DFT results

Calculations on ZrCuAl5 in P4/mmm with r2SCAN yield a D(E) averaged from about 0.2 eV below to about 0.2 eV above E_F of 0.501 states/eV per atom.
With PBEsol, we obtain for In6NP4As in P3m1 an average volume per atom of 24.1 A^3/atom.
With PBEsol, we obtain for ordered LaIn0.5Al0.5 in Fm-3m a second-order elastic constant C44 of 45.22 GPa, a polarization-averaged intraband plasma energy of 3.087 eV, a ρ_0λ averaged over transport directions of 31.59 10⁻¹⁶ Ω m² and a VRH Poisson's ratio of 0.300.
With PET-MAD-S 1.6+D3(BJ) (machine-learned potential), we obtain for In5NP2As2 in R3m (P = 1 GPa) (remark: without LO-TO splitting) a highest-frequency Γ mode without LO–TO splitting of 532 1/cm.